Computed values

SiHMe(N1CCC1)(NHiPr), 230 °C / B3LYP-D3(BJ) energies with OrbMol vibrations in transition-state theory and a hole-coating simulation / log10 of the fractional coverage of the slower surface: -9.20
Ti(NHMe)4, 150 °C / B3LYP-D3(BJ) energies with OrbMol vibrations in transition-state theory and a hole-coating simulation / log10 of the fractional coverage of the slower surface: -1.41